First-principles data

Crystal; System; Functional; Remark; Result
the product complex of the gas-phase protolysis TaH2(CH3O)3 + H2 → TaH3(CH3O)2 + CH3OH; singlet; ωB97X-D3(BJ); -; "Ta–O distance (bond broken in the reaction) 2.36 angstrom; Mayer bond order of the reaction's scissile Ta–O bond 0.28; length of the hydrogen–hydrogen bond that breaks during the reaction 2.12 angstrom; Mayer index for the H–H bond that undergoes scission 0.00; tantalum–hydrogen distance for the bond that the reaction forms 1.80 angstrom; Mayer bond order of the Ta–H bond formed in the reaction 0.97"
transition state for gas-phase ligand exchange between Ta(CH3O)2(CH3)3 and Al(CH3)3 to give Ta(CH3O)(CH3)4 and Al(CH3O)(CH3)2; singlet pathway; ωB97X-D3(BJ); -; "d(Ta–O) of the breaking bond 1.88 angstrom; Mayer bond order of the breaking Ta–O bond 1.04; d(Al–C) of the breaking bond 1.96 angstrom; Mayer bond order of the breaking Al–C bond 1.07; incipient Ta–C bond distance 4.12 angstrom; Mayer bond order between the bond-forming Ta and C atoms 0.00"
ordered monolayer of NbOI2-type TaOClBr with alternating Cl and Br bridges whose metals pair up across Cl; relaxed from a polar initial structure; r2SCAN+rVV10; "not checked against measurements; it has no polar well; another form is lower than the polar one"; "Ta–O bond length for Ta in 6-fold coordination 1.92 angstrom; Ta–Cl bond length for Ta in 6-fold coordination 2.44 angstrom; Ta–Br bond length for Ta in 6-fold coordination 2.67 angstrom"